Computed values

formula, space group, system, functional, remark, result
wurtzite AlN, P63mc, Ir on Al's site, DD-RSH-CAM, -, emission width at 300 K (hole capture at charge -1) 0.63 eV
Σ83 (119)[1-10] symmetric tilt grain boundary in rock-salt ZrN, -, -, DFT (r2SCAN), -, "radius of the largest interstitial hole, to the nearest nucleus 3.55 Å"
interstitial F at the coincidence interface of Al3Sc(111) with Ti(0001), -, "one solute atom per 0.87 nm², matched at 1:4 surface cells, rotated by 0°, Ti strained by -1.6% and -1.6%", RPBE, "not checked against measurements; an idealized interface, with no sites tried inside the Ti", segregation energy from an interstitial site in bulk Al3Sc (negative if bound) (most stable site) -1.16 eV
reaction Co(CH2CHCH2)(CO)3(g) + 2 SiH3N(CH3)2(g) → CoSi2(s) + 2 CH3NCH2(g) + 3/2 C2H2(g) + 3 CO(g) + 5 H2(g), -, -, optB88-vdW//rev-vdW-DF2, "this method missed its lab check, putting depositions too far uphill", electronic reaction energy 7.28 eV; reaction free energy with each gas at 1 bar (200 °C) 1.03 eV; reaction free energy with each gas at 1 bar (300 °C) -0.08 eV; reaction free energy with each gas at 1 bar (400 °C) -1.19 eV
amorphous In-Ga-Zn oxide (In:Ga:Zn = 3:1:2), -, "O atom (bonded to 3 In and 1 Zn at 1.97 to 2.31 Å), defect-free, quenched sample 1", r2SCAN with semicore states, such values missed their lab check; a learned potential made the glass, quadrupole coupling C_Q of ¹⁷O 3.21 MHz
amorphous SiO2 film surface with an areal OH density of 4.1/nm², -, "inhibitor layer of acetylacetone (enol) (bound by Hacac → C5H7O2* + H*, opening a bond of the surface), 1.45 nm² of surface per supercell", optB88-vdW//r2SCAN+rVV10, r2SCAN+rVV10 missed its lab check on layers' densities and losses; one more molecule would fit; one patch of a glass that a learned potential made; the slab has a lower form; this layer may not form, saturation coverage (until sites run out or further molecules gain over 0.7 eV less than the first) 1.4 molecules per nm²
a-InGaO (In:Ga = 3:1), -, "O atom (bonded to 3 In and 1 Ga; 2.96 Å from the defect) at an O vacancy (charge +2; the missing O was bonded to 3 In; nearest metals In at 2.3 Å, In at 2.5 Å, In at 2.6 Å, In at 2.6 Å and Ga at 3.5 Å)", DFT (r2SCAN), "not checked against measurements; a learned potential made the glass; without the cell's charged background, about 0.2 eV higher per unit of positive charge; with the core hole its sign may differ", initial-state O 1s binding-energy shift (relative to its element's mean in the defect-free film) 0.47 eV; initial-state O 1s binding-energy shift (relative to the same atom without the defect) 0.25 eV
gas-phase reaction SiH3(NEt2) + NH3 → SiH2(NH2)(NEt2) + H2, -, -, ωB97M-V//PBE0-D3(BJ), -, reaction enthalpy at 298 K -55.9 kJ/mol; Gibbs energy of reaction at 298 K and 1 bar -46 kJ/mol; Gibbs energy of reaction at 500 K and 1 bar -40 kJ/mol; Gibbs energy of reaction at 700 K and 1 bar -35 kJ/mol
gaseous tBuNH2, -, name: tert-butylamine, r2SCAN-D4//ωB97X-D3(BJ), -, adiabatic ionization energy 8.26 eV
amorphous HfO2 with 6.7 OH per nm², -, "reaction O-H* + HfCp(NMe2)3 → O-Hf(C5H5)(NMe2)2* + HNMe2 (HfCp(NMe2)3 = (cyclopentadienyl)tris(dimethylamido)hafnium) at a full inhibitor layer of trichloro(propyl)silane (bound by Si(nPr)Cl3 + H* → SiC3H7Cl2* + HCl; 2.5 per nm²), 1.19 nm² cell", HSE06-D3(BJ)//r2SCAN+rVV10, not checked against measurements; a spectator ligand has slipped on or left its metal; one patch of a glass that a learned potential made, reaction energy (from the separated reactants to the adsorbed products) 1.39 eV
gas-phase dissociation Mo(MeCp)⁻ → Mo⁻ + MeCp, -, -, ωB97M-V//ωB97X-D3(BJ), not checked against measurements, dissociation energy at 0 K 2.56 eV
W(OH)F4 adsorbed on Si-terminated tetragonal WSi2(112), -, -, RPBE//rev-vdW-DF2, "the same calculation in rev-vdW-DF2 missed its lab check; some starts fell apart, so it may be short-lived", "formation energy (against W(s), HF(g), H2O(g) and H2(g)) -2.17 eV"